| Compound | Symmetry | Functional | Direction-averaged hole mass mh (harmonic mean) [m0] | Shear modulus (VRH average) [GPa] | E_VRH [GPa] | VRH Poisson's ratio | Polycrystalline longitudinal sound velocity [km/s] |
|---|---|---|---|---|---|---|---|
| PbSb2O6 | C2/m | PBEsol | 1.079 | 41.57 | 107.8 | 0.296 | 4.659 |